Computed values

Calculations on an O atom (neighbours Zn at 1.83 Å (which has 3 O), Zn at 1.89 Å (5 O), Zn at 1.94 Å (4 O); 3.22 Å from the defect) at an O vacancy (charge +2; the missing O was bonded to 4 Zn; nearest metals Zn at 2.3 Å, Zn at 2.7 Å, Zn at 2.8 Å, Zn at 3.4 Å and Zn at 3.7 Å) in amorphous oxide of Ga and Zn in the atomic ratio 1:5 with r2SCAN with a full core hole (remark: such values missed their lab check; a learned potential made the glass) yield a shift of the onset of the O K-edge absorption (relative to the same atom without the defect) of -0.90 eV and a shift of the centroid of the O K-edge absorption (relative to the same atom without the defect) of -0.18 eV. Calculations on an O vacancy holding two H (charge +2) in amorphous oxide of In and Zn in the atomic ratio 1:1 with r2SCAN (remark: not checked against measurements; a learned potential made the glass; without the cell's charged background, about 0.2 eV higher per unit of positive charge; with the core hole its sign may differ; some sites aren't minima in HSE06; some sites include a lasting rearrangement of the glass) yield an initial-state O 1s binding-energy shift (averaged over the O other than a hydroxyl's within 4 Å of the defect, relative to the same atoms without it, mean over 7 sites) of 0.11 eV, an initial-state O 1s binding-energy shift (averaged over the O other than a hydroxyl's within 4 Å of the defect, relative to the same atoms without it, lowest of 7 sites) of -0.01 eV and an initial-state O 1s binding-energy shift (averaged over the O other than a hydroxyl's within 4 Å of the defect, relative to the same atoms without it, highest of 7 sites) of 0.17 eV. With r2SCAN on r2SCAN+rVV10 geometries, we obtain for a Si atom (in SiH3; bonded to 3 H, and to 2 La of the surface) of reacted Si2H6 (split into SiH3 (on O) and SiH3 (on La)) on bare hexagonal La2O3(0001) (coverage 0.83 per nm²) (remark: other products may be lower; a little less sure, as it converged slowly) a Bader charge of Si (with the core hole, counting its charge) of 0.87 e and an adsorbate's gain of Bader electrons with the core hole (which overstates the charge transfer) of 0.25. Calculations on the reaction AlH3(N(CH3)3)* → AlH3* + N(CH3)3* on Al-terminated RuAl(100) precovered with 2.5 (EtCp) per nm² (1.61 nm² cell) with r2SCAN+rVV10//rev-vdW-DF2 (remark: the same calculation in rev-vdW-DF2 missed its lab check on clean surfaces' barriers; the barrier may be too high, as the path starts above the reactants' lowest state; the layer rearranges into a higher form than its reference, and a lower one may exist; the search may have missed a lower arrangement of the layer; any barrier to entering the layer is left out; only an estimate, as no saddle converged) yield an energy of the transition state relative to the gas-phase reactant of -1.18 eV.